LaFeSi (100) surface [P4/nmm, No. 129], 16.2 Å film
functional: r²SCAN
remark: doubtful
γ_surf: 1.47 J/m2